First-principles data

Within r²SCAN+U, the (110) thortveitite-type manganese(II) diarsenate surface (outermost layer 2 O, subsurface Mn) is found to have a mean of the two principal surface stresses (tension positive) of 1.9 N/m.

The (101̄) surface plane of Fe₂O₂(TeO₃) [P2₁/c] (outermost layer O, subsurface O and Fe) was studied in r²SCAN+U, where its E − E_VBM of occupied surface states equals 0.37 eV and its mean of the two principal surface stresses (tension positive) equals 0.1 N/m.

Within hybrid DFT (HSE06), Sb on the Sr site in SrSb₂F₁₂ [P1̄] is found to have a (+1/+3) level relative to the valence band maximum of 1.91 eV and a (+1/+3) level's depth below the conduction band minimum of 5.33 eV.

Within DFT (r2SCAN), the (011) Ba₃Al₂Sn₂ surface [Immm] (outermost layer Ba, subsurface Sn) is found to have a vacuum work function of 2.33 eV.

Within hybrid DFT (HSE06), the (010) beta-erbium pyrosilicate surface (outermost layer Er, subsurface 2 O, from the bulk band edges) (remark: 4f levels left out) is found to have a VBM depth below vacuum of 6.46 eV.

Within r²SCAN with HSE06 band edges, an interstitial Mo atom in cubic ceric oxide (remark: further charges may be stable) is found to have a no. of unpaired electrons for defect charge +6 of 0.00, a no. of unpaired electrons for defect charge +4 of 2, a no. of unpaired electrons for defect charge +3 of 1 and a no. of unpaired electrons for defect charge +2 of 0.00.

LiC₃O₃N₃H₃Cl [R3m] was studied in r²SCAN+rVV10, where its layer strain upon isolation from the bulk equals 0.8 %, its bulk layer spacing d equals 3.07 Å and its shortest interlayer contact distance d_min equals 2.08 Å.

V_Se migration in sudovikovite (platinum(IV) selenide) (path: the easiest) was studied in r²SCAN+rVV10 on a learned potential's paths, where its migration energy equals 2.00 eV.

Within r²SCAN+U, the (112̄0) Co₂ScSnO₆ surface [R3] (outermost layer 2 O, subsurface O, from the bulk band edges) is found to have a VBM depth below vacuum of 7.11 eV.

the (100) distrontium stannate surface [P4₂/ncm] (outermost layer half a plane of O, subsurface O) was studied in DFT (r2SCAN), where its E − E_VBM of occupied surface states equals 0.31 eV, its empty surface state depth below E_C equals 0.46 eV and its mean of the two principal surface stresses (tension positive) equals 0.9 N/m.

the (111) CsCl-type IrGa surface (outermost layer half a plane of Ir, subsurface Ga) was studied in DFT (r2SCAN), where its surface energy σ equals 1.49 J m-2.

Within hybrid DFT (HSE06), the (111) B1 lead monoselenide surface (outermost layer half a plane of Pb, subsurface Se, from the bulk band edges) is found to have a VBM depth below vacuum of 4.06 eV.